With PBEsol on HSE06 geometries, we obtain for the Mn–H complex (Mn$_{\mathrm{Ga}}$–H$_{\mathrm{i}}$) in GaN (charge 0, spin 5/2, about C3v symmetry, nucleus: Ga with 4 N at 1.94 to 1.99 Å, 4.46 Å from the atom with the most spin) a ⁶⁹Ga nuclear quadrupole coupling eQV_zz/h of 10.1 MHz and an atomic spin population (Voronoi partitioning) of 0.017 electrons.

With PBEsol on HSE06 geometries, we obtain for the Hf–vacancy complex (HfGa–VGa) in monoclinic Ga$_2$O$_3$ (charge -1, spin 1/2, on the Ga site with 4 O at a mean 1.84 Å and the Ga site with 4 O at a mean 1.84 Å, about Cs symmetry, nucleus: Ga with 4 O at 1.83 to 1.86 Å, 4.28 Å from the atom with the most spin) (remark: this charge is never the stable one) a ⁶⁹Ga nuclear quadrupole coupling eQV_zz/h of 14.7 MHz and an atomic spin population (Voronoi partitioning) of -0.001 electrons.